clean Pt(111), one impact of a neutral 14.3 eV Xe atom, 45° off-normal incidence, aimed along a line 1.71 Å from one top-layer Pt atom and 0.47 Å from another, substrate temperature 0 K, depths relative to the highest substrate atom, negative above it by r2SCAN molecular dynamics (remark: one trajectory, not a mean) -> kinetic energy carried by the projectile 245.1 fs into the trajectory 7.76 eV
clean W(100), one impact of a neutral 15 eV He atom, incidence along the surface normal, impact parameter 0.77 Å with respect to first-layer W and 1.23 Å with respect to W at 1.5 Å depth, surface temperature 0 K, depth counted downward from the top host atom by r2SCAN molecular dynamics (remark: one trajectory, not a mean) -> kinetic energy carried by the projectile 16.9 fs into the trajectory 11.79 eV, kinetic energy carried by the projectile 22.3 fs into the trajectory 10.31 eV, kinetic energy carried by the projectile 28 fs into the trajectory 13.75 eV, kinetic energy carried by the projectile 30.5 fs into the trajectory 13.99 eV, kinetic energy carried by the projectile 35.5 fs into the trajectory 14.12 eV